r²SCAN predicts that Sm2Fe17N3 (R-3m) has a B_0 of 155 GPa.
r²SCAN predicts that Fe6CoGe (R3m) has a G-modulus of 75 GPa and a Young's modulus of elasticity of 196 GPa.